Calculations on NiPtIr2Si4 [Pm] with PBE+rVV10L yield a density of states within about 0.4 eV of the Fermi level of 0.248 states/eV per atom.
Calculations on Co4HfZrSi4 [Cmmm] with PBEsol yield a density of states within about 0.4 eV of the Fermi level of 0.559 states/eV per atom.